Simulation summary

| Formula | Symmetry | Case | Method | Defect formation energy [eV] |
|---|---|---|---|---|
| ZrSnGe2Si2N8 | Pm | neutral Zr_{Si} (site 2 of 2), 28-atom cell, from the pure elements | PET-OMat-S (machine-learned potential) | 0.1 |